First-principles data

Task: estimate the PBEsol result for hexagonal C2WZr (#187) (-1% biaxial strain in the (0001) plane).
Answer: out-of-plane strain ε⊥ for the (0001) orientation 0.357 %